First-principles data

formula  symmetry  case  method  net spin on the atom (in its Voronoi cell) [electrons]
diamond cubic Si  Fd-3m, #227  vanadium interstitial, charge +2, spin 3/2, about Td symmetry, nucleus: Si with 4 Si at 2.36 to 2.42 Å and 1 V at 2.76 Å, 2.76 Å from the atom with the most spin, mean of 6 alike  PBEsol on HSE06 geometries  0.076